First-principles data

crystal; system; functional; remark; result
bare (110)-oriented RuO2 surface; ordered monolayer of the amine C12H27N (R-NH2 → RNH2*, R = dodecyl); r2SCAN+rVV10 on rev-vdW-DF2 geometries; "this kind of calculation missed its lab check; r2SCAN+rVV10's magnetism here may be an artefact; at one density or more, not every molecule is bonded to the surface; at one density or more, without spin, though the layer may be magnetic"; packing density with the lowest energy per molecule among 2.55, 3.4 and 5.1 2.55 molecules/nm²
bare (100)-oriented ZrN surface; ordered monolayer of the thiol C8H18S (R-SH → RS* + ½ H2, R = octyl); optB88-vdW on rev-vdW-DF2 geometries; this kind of calculation missed its lab check; packing density with the lowest energy per molecule among 3.18, 3.82 and 4.77 3.82 molecules/nm²
bare NiAl(110); ordered monolayer of the phosphonic acid C11H26NO3P (R-PO(OH)2 → RPO3H* + ½ H2, R = 11-aminoundecyl); r2SCAN+rVV10 on rev-vdW-DF2 geometries; this kind of calculation missed its lab check; grafting density σ with the lower energy per molecule (tested at 3.46 and 4.33) 4.33 molecules/nm²
clean Ni(111); ordered monolayer of the phosphonic acid C11H26NO3P (R-PO(OH)2 → RPO3H* + ½ H2, R = 11-aminoundecyl); r2SCAN+rVV10 on rev-vdW-DF2 geometries; this kind of calculation missed its lab check; packing density with the lowest energy per molecule among 3.21, 3.85 and 4.81 3.21 molecules/nm²
clean Al(111); ordered monolayer of the carboxylic acid C19H38O2 (R-COOH → RCOO* + ½ H2, R = octadecyl); optB88-vdW on rev-vdW-DF2 geometries; this kind of calculation missed its lab check; packing density with the lowest energy per molecule among 3.63, 4.15 and 4.84 4.15 molecules/nm²
bare Ir(111); ordered monolayer of the thiol C11H22S (R-SH → RS* + ½ H2, R = undec-10-enyl); optB88-vdW on rev-vdW-DF2 geometries; this kind of calculation missed its lab check; packing density with the lowest energy per molecule among 3.93, 4.49 and 5.24 3.93 molecules/nm²
clean Pt(111); ordered monolayer of the phosphonic acid C12H24F3O3P (R-PO(OH)2 → RPO3H* + ½ H2, R = 12,12,12-trifluorododecyl); optB88-vdW on rev-vdW-DF2 geometries; "this kind of calculation missed its lab check; at one density or more, includes a rearrangement of the surface"; packing density with the lowest energy per molecule among 3.75, 4.28 and 5 3.75 molecules/nm²
clean Ag(111); ordered monolayer of the sulfonic acid C12H26O3S (R-SO3H → RSO3* + ½ H2, R = dodecyl); rev-vdW-DF2; this kind of calculation missed its lab check; packing density with the lowest energy per molecule among 3.47, 3.97 and 4.63 4.63 molecules/nm²
bare (10-10)-oriented GaN surface; ordered monolayer of the sulfonic acid C18H38O3S (R-SO3H → RSO3* + H*, R = octadecyl, H* on a surface anion); optB88-vdW on rev-vdW-DF2 geometries; this kind of calculation missed its lab check; packing density with the lowest energy per molecule among 2.43, 3.04 and 4.06 3.04 molecules/nm²
bare anatase TiO2(101); ordered monolayer of the carboxylic acid C7H5F9O2 (R-COOH → RCOO* + H*, R = 1H,1H,2H,2H-perfluorohexyl, H* on a surface anion); optB88-vdW on rev-vdW-DF2 geometries; this kind of calculation missed its lab check; packing density with the lowest energy per molecule among 2.07, 2.58 and 3.45 2.58 molecules/nm²
diamond(111), with one H on each top C atom; ordered monolayer of the alkyne C10H18 (C-H* + R-C≡CH → C-CH=CHR*, R = octyl); rev-vdW-DF2; this kind of calculation missed its lab check; packing density with the lowest energy per molecule among 3.65, 4.56 and 5.21 4.56 molecules/nm²
bare (100)-oriented TiN surface; ordered monolayer of the carboxylic acid C19H38O2 (R-COOH → RCOO* + ½ H2, R = octadecyl); optB88-vdW on rev-vdW-DF2 geometries; this kind of calculation missed its lab check; packing density with the lowest energy per molecule among 3.2, 3.74 and 4.48 4.48 molecules/nm²
pristine (110) surface of rutile GeO2; ordered monolayer of the alcohol C12H26O (R-OH → RO* + H*, R = dodecyl, H* on a surface anion); optB88-vdW on rev-vdW-DF2 geometries; "this kind of calculation missed its lab check; sensitive to the slab's thickness; at one density or more, protons moved, so the layer isn't quite the equation's product"; packing density with the lowest energy per molecule among 2.8, 3.74 and 4.2 2.80 molecules/nm²
clean (-111) surface of monoclinic ZrO2; ordered monolayer of the thiol C7H8S (R-SH → RS* + H*, R = benzyl, H* on a surface anion); rev-vdW-DF2; "this kind of calculation missed its lab check; at one density or more, protons moved, so the layer isn't quite the equation's product"; grafting density σ with the lower energy per molecule (tested at 2.25 and 4.51) 2.25 molecules/nm²
bare (10-10)-oriented AlN surface; ordered monolayer of the alcohol C10H5F17O (R-OH → RO* + H*, R = 1H,1H,2H,2H-perfluorodecyl, H* on a surface anion); BEEF-vdW on rev-vdW-DF2 geometries; this kind of calculation missed its lab check; packing density with the lowest energy per molecule among 2.16, 2.59 and 3.24 3.24 molecules/nm²
clean (-111) surface of monoclinic HfO2; ordered monolayer of the carboxylic acid C7HF5O2 (R-COOH → RCOO* + H*, R = pentafluorophenyl, H* on a surface anion); r2SCAN+rVV10 on rev-vdW-DF2 geometries; this kind of calculation missed its lab check; grafting density σ with the lower energy per molecule (tested at 2.29 and 3.44) 2.29 molecules/nm²